First-principles data

Q: What does LAK on r2SCAN geometries give for Zn-doped InAs (F-43m, 6.6×10²⁰ cm⁻³, 3.7% of In sites substituted) (neutral dopants in a periodic supercell, lattice constants fixed at the undoped r2SCAN+rVV10 values, without SOC) (remark: not checked against measurements)?
A: The Fermi level below the valence band edge (undoped host with as many holes in rigid bands) is 0.196 eV and the density of states at the Fermi level (undoped host with as many holes in rigid bands) is 5.2e+21 per eV per cm³.